iridium interstitial in amorphous HfAl2O5, +1 charge state, Fermi level at the middle of the gap, averaged over supercells using the most stable site in each
functional: PBEsol on r²SCAN geometries
remark: not checked against measurements; a learned potential made the glass; the glass settled further in some cells
E_sol (ref. bulk Ir): 2.77 eV
solution energy relative to a free Ir atom: -5.60 eV

hexagonal TaN (P-62m, No. 189), manganese at the nitrogen position
functional: PBEsol on r²SCAN geometries
remark: not checked against measurements; may not be converged with the cell's size
heat of solution of manganese (references: bulk Mn, N2): 6.90 eV

cubic Ni3Si (Pm-3m, No. 221), copper at the silicon position, chemical-potential range limited by precipitation of the pure elements or by vacancies forming spontaneously, without other compounds as competing phases
functional: r2SCAN meta-GGA
remark: not checked against measurements
solution energy of Cu under Ni-rich conditions, relative to bulk Cu: 0.48 eV
solution energy of Cu under Si-rich conditions, relative to bulk Cu: 2.22 eV

tetragonal Ru2Al3 (I4/mmm, No. 139), indium at the aluminum position, energetically preferred site among the inequivalent ones
functional: optB86b-vdW on r²SCAN geometries
remark: not checked against measurements
solution energy of In relative to bulk In and bulk Al: 1.65 eV

extra Sn atom in OSG (SiCOH) with a CH3:Si ratio of 1:3, +1 charge state, Fermi level at the middle of the gap, averaged over supercells using the most stable site in each
functional: r2SCAN meta-GGA
remark: not checked against measurements; the glass is a bond-switching model
E_sol (ref. bulk Sn): 2.47 eV
solution energy relative to a free Sn atom: -0.66 eV

orthorhombic ZrSi2 (Cmcm, No. 63), interstitial tin atom
functional: r2SCAN meta-GGA
remark: not checked against measurements; it pushes an atom of Si off its site
dissolution energy of Sn, referenced to bulk Sn: 3.83 eV

orthorhombic TiSi (Pnma, No. 62), scandium at the silicon position, chemical-potential range limited by precipitation of the pure elements or by vacancies forming spontaneously, without other compounds as competing phases
functional: optB86b-vdW on r²SCAN geometries
remark: not checked against measurements
solution energy of Sc under Ti-rich conditions, relative to bulk Sc: 1.76 eV
solution energy of Sc under Si-rich conditions, relative to bulk Sc: 3.31 eV

cubic IrAl (Pm-3m, No. 221), sodium at the iridium position
functional: PBEsol on r²SCAN geometries
remark: not checked against measurements
solution energy of Na relative to bulk Na and bulk Ir: 2.73 eV

cubic ZrC (Fm-3m, No. 225), tin at the carbon position, chemical-potential range limited by precipitation of the pure elements or by vacancies forming spontaneously, without other compounds as competing phases
functional: PBEsol on r²SCAN geometries
remark: not checked against measurements
solution energy of Sn under Zr-rich conditions, relative to bulk Sn: 4.50 eV
solution energy of Sn under C-rich conditions, relative to bulk Sn: 5.47 eV

hexagonal WC (P-6m2, No. 187), nitrogen trapped by the carbon vacancy, N coordinated by 6 W and 2 C, vacancy formation energy included, N from NH3 releasing H2, removed C referenced to elemental C
functional: r²SCAN+rVV10 on rescaled r²SCAN geometries
remark: not checked against measurements
heat of solution without zero-point correction: -0.31 eV
ZPE-corrected solution energy (ZPE from r2SCAN): -0.72 eV

silver interstitial in amorphous GeSe, -1 charge state, Fermi level at the middle of the gap, averaged over supercells using the most stable site in each
functional: r²SCAN+rVV10 on r²SCAN geometries
remark: not checked against measurements; a learned potential made the glass
E_sol (ref. bulk Ag): 0.02 eV
solution energy relative to a free Ag atom: -3.15 eV

Ti2AlC (P63/mmc), Be on Al's site
functional: PBEsol on r²SCAN geometries
remark: not checked against measurements
solution energy of Be relative to bulk Be and bulk Al: 1.63 eV

RuSi (Pm-3m), Ag on Si's site
functional: PBEsol on r²SCAN geometries
remark: not checked against measurements; may not be converged with the cell's size
solution energy of Ag relative to bulk Ag and bulk Si: 2.40 eV

cubic OsAl (Pm-3m, No. 221), interstitial phosphorus atom, lowest-energy site, P coordinated by 2 Al and 4 Os, P from PH3 with H2 as by-product
functional: r2SCAN meta-GGA
remark: not checked against measurements
heat of solution without zero-point correction: 3.71 eV
ZPE-corrected solution energy: 3.57 eV

interstitial Ag in amorphous SiOCN containing 11% H, +1 charge state, Fermi level at the middle of the gap, averaged over supercells using the most stable site in each
functional: HSE06 on r²SCAN geometries
remark: not checked against measurements; the glass is a bond-switching model
solution energy relative to a free Ag atom: -0.67 eV

hexagonal TaB2 (P6/mmm, No. 191), interstitial silver atom
functional: optB86b-vdW on r²SCAN geometries
remark: not checked against measurements; it pushes an atom of B off its site
dissolution energy of Ag, referenced to bulk Ag: 9.22 eV